Calculated properties

compound	case	functional	remark	average bond length for the stretching mode [Å]
α-cristobalite SiO2(101) with 4.9 single silanols per nm²	band of the Si-O stretch of OH bonded to Hf and Si (one mode per cell) at the reacting site after the step Hf-O-H* + ZrCl4 → Hf-O-ZrCl3* + HCl (earlier: HfCl4 binds at O-H and loses Cl as HCl, then H2O replaces the grafted group's Cl with OH, releasing HCl (three times)), 1.6 nm² cell	rev-vdW-DF2	the product may have lower forms	1.700